[PBEsol] KBaBi (F-43m, #216): Voigt-Reuss-Hill Poisson ratio ν_VRH = 0.299, longitudinal sound velocity vl (polycrystalline) = 2.602 km/s, S-wave velocity of the polycrystalline material = 1.392 km/s, elastic Debye temperature θD = 128.3 K
[PBEsol] Hf3VN (Pm-3m, #221): Voigt-Reuss-Hill Poisson ratio ν_VRH = 0.256, longitudinal sound velocity vl (polycrystalline) = 5.064 km/s, S-wave velocity of the polycrystalline material = 2.899 km/s, elastic Debye temperature θD = 376.3 K